DFT results

Task: estimate the RPBE ΔSCF on r²SCAN+rVV10 geometries result for a surface Ir atom (bonded to H and 9 Ir, and to Si of the adsorbate; 0.2 Å above the adsorbate-free surface's top heavy atom; one of 4 alike) beside reacted Si2H6 (split into H2Si2 (on Ir) and 4 × H (on Ir)) on bare Ir(111) (coverage 0.98 per nm²) (remark: its lab check passed, but had no case like this; other products may be lower).
Answer: iridium 4f7/2 electron binding energy below the Fermi level after calibration against a single experimental peak 60.73 eV and XPS chemical shift of Ir 4f7/2 from the substrate component -0.08 eV